Computed values

crystal & system & method & average bond length of Y [Å] \\
\hline
wurtzite-structure AlN with 8.33% of its cation sites occupied by Y & (0001) film, ε$_{xx}$ = ε$_{yy}$ = -2%, single SQS cell (Al$_{44}$Y$_4$N$_{48}$) & r²SCAN+rVV10 & 2.168 \\